DFT results

formula; space group; system; theory; γ_surf [J/m²]
Co3Pd2Ni3; R3m; (11-20) surface, 6.4 Å film; PET-OMat-S (machine-learned potential); 1.9